Simulation summary

We ran r2SCAN meta-GGA on Sc3Co2Cu (P4/mmm, No. 123) and found that its mean imaginary part of the interband dielectric function from 800 to 2500 nm is 16.
When NbNi2Rh (Pmmn, No. 59) is calculated with r2SCAN meta-GGA, the mean imaginary part of the interband dielectric function from 800 to 2500 nm is 48.
We ran r2SCAN meta-GGA on HfTiIr (Imma, No. 74) and found that its mean imaginary part of the interband dielectric function from 800 to 2500 nm is 36.
We ran r2SCAN meta-GGA on Sc3RhAl3Ge2 (P-62m, No. 189) and found that its mean imaginary part of the interband dielectric function from 800 to 2500 nm is 16.
We ran r2SCAN meta-GGA on Sr2Rh3 (Cmce, No. 64) and found that its mean imaginary part of the interband dielectric function from 800 to 2500 nm is 38.
We ran r2SCAN meta-GGA on Y5W2C7 (Cmmm, No. 65) and found that its mean imaginary part of the interband dielectric function from 800 to 2500 nm is 17.
When Zr3Pt4Si4 (Immm, No. 71) is calculated with r2SCAN meta-GGA, the mean imaginary part of the interband dielectric function from 800 to 2500 nm is 29.
We ran r2SCAN meta-GGA on MgCu8In3 (R3m, No. 160) and found that its mean imaginary part of the interband dielectric function from 800 to 2500 nm is 24.
When Ca2RhIr4B4 (Fmmm, No. 69) is calculated with r2SCAN meta-GGA, the mean imaginary part of the interband dielectric function from 800 to 2500 nm is 19.
When Ca3Ag4Ge4 (Immm) is calculated with r2SCAN meta-GGA, the mean imaginary part of the interband dielectric function from 800 to 2500 nm is 24.
When LaMg2Zn2In2 (R-3m, No. 166) is calculated with r2SCAN meta-GGA, the mean imaginary part of the interband dielectric function from 800 to 2500 nm is 24.
When FrRu2O8 (R-3m, No. 166) is calculated with r2SCAN meta-GGA, the mean imaginary part of the interband dielectric function from 800 to 2500 nm is 0.00.
We ran r2SCAN meta-GGA on V2GaSn2 (Cmce, No. 64) and found that its mean imaginary part of the interband dielectric function from 800 to 2500 nm is 34.
When Sr3Mg2Sn4 (C2/m) is calculated with r2SCAN meta-GGA, the mean imaginary part of the interband dielectric function from 800 to 2500 nm is 9.5.
When VMn5Si2 (R-3m, No. 166) is calculated with r2SCAN meta-GGA, the mean imaginary part of the interband dielectric function from 800 to 2500 nm is 22.
We ran r2SCAN meta-GGA on Cu3Au2Zn4 (C2/m, No. 12) and found that its mean imaginary part of the interband dielectric function from 800 to 2500 nm is 24.
When Cu5Au6Al (P2/m, No. 10) is calculated with r2SCAN meta-GGA, the mean imaginary part of the interband dielectric function from 800 to 2500 nm is 27.
When La2MgRh4Si3 (P-4m2, No. 115) is calculated with r2SCAN meta-GGA, the mean imaginary part of the interband dielectric function from 800 to 2500 nm is 33.
We ran r2SCAN meta-GGA on NbIr3In2 (P4/mmm, No. 123) and found that its mean imaginary part of the interband dielectric function from 800 to 2500 nm is 26.
We ran r2SCAN meta-GGA on TiZn2Ga (P4/mmm, No. 123) and found that its mean imaginary part of the interband dielectric function from 800 to 2500 nm is 19.
When Ba2Pd5P4 (Fmmm, No. 69) is calculated with r2SCAN meta-GGA, the mean imaginary part of the interband dielectric function from 800 to 2500 nm is 25.
We ran r2SCAN meta-GGA on Zr2P3S (P4mm, No. 99) and found that its mean imaginary part of the interband dielectric function from 800 to 2500 nm is 11.
When Y3CuIn5 (P-62m, No. 189) is calculated with r2SCAN meta-GGA, the mean imaginary part of the interband dielectric function from 800 to 2500 nm is 34.
When Zr6AgBi (Fmmm, No. 69) is calculated with r2SCAN meta-GGA, the mean imaginary part of the interband dielectric function from 800 to 2500 nm is 39.